First-principles data

Calculations on Zr4SnC2Sb (P-6m2) with GGA-PBEsol yield a N(E) within ~0.2 eV of EF of 0.471 states/eV per atom.